Calculated properties

formula, symmetry, system, theory, remark, result
amorphous InGaZnO4 (cooled at 270 K/ps), -, "Zn atom (neighbours O at 1.98, 2.01, 2.07, 2.23 and 2.28 Å; nearest metal Zn at 2.82 Å; 2.43 Å from the defect) at interstitial H (charge 0; as H on metal; nearest metals Zn at 1.8 Å, Ga at 2.3 Å, Zn at 2.4 Å, Ga at 2.5 Å and Ga at 3.3 Å)", r2SCAN, a learned potential made the glass; the structure isn't a minimum in HSE06; this form is never the stable one in HSE06, net s spin on the atom (in its PAW sphere) -0.002 electrons; net p spin on the atom (in its PAW sphere) -0.002 electrons; net d spin on the atom (in its PAW sphere) 0.001 electrons
GaSb, F-43m, "substitutional Sc on the Ga sublattice at an anti-phase boundary on (110), q = 0", HSE06 on r2SCAN geometries (VASP), not checked against measurements, "segregation energy (on the site nearest the fault plane, negative if bound) 0.531 eV; segregation energy (on the lowest site near the fault, negative if bound) -0.033 eV"